First-principles data

Within DFT (r2SCAN), In₂Se (P6₃/mmc) is found to have an energy of formation of -0.4 eV/atom. Within r2SCAN+rVV10, Mg₃V₂O₈ (Cmce) is found to have an energy of formation of -2.9 eV/atom. Zn₂AlSbSe₂ (Imm2) was studied in DFT (r2SCAN), where its energy of formation equals -0.6 eV/atom. Within DFT (r2SCAN), Nb₃Mo₂Ge₃C (P6₃/mcm) is found to have an energy of formation of -0.4 eV/atom. Within DFT (r2SCAN), KNaY2ZrSb2Cl2 (P4/nmm) is found to have an energy of formation of -1.5 eV/atom. Hg₂Sc₃Hf₃SnN₅ (P3m1) (ISPIN = 1) was studied in DFT (r2SCAN), where its energy of formation equals -1.5 eV/atom. CaNbBO (Cmcm) was studied in DFT (r2SCAN), where its energy of formation equals -1.7 eV/atom. YTiSi (I4/mmm) was studied in DFT (r2SCAN), where its energy of formation equals -0.7 eV/atom. Within DFT (r2SCAN), VO2 (P42nm) is found to have an energy of formation of -2.6 eV/atom. In experiments on V2O4 (α, P21/c), the formation enthalpy is -341.1 kcal/mol (298 K). Within hybrid DFT (HSE06), NaLiBi₂O₆ (R3) is found to have an energy of formation of -1.1 eV/atom. Within PBE0, tetragonal AgGaS₂ is found to have an energy of formation of -0.7 eV/atom. Measurements on it find a formation enthalpy of -302.8 kJ/mol (298 K, EMF). Within r2SCAN+rVV10, SnSb2I2 (P-3m1) is found to have an energy of formation of -0.3 eV/atom.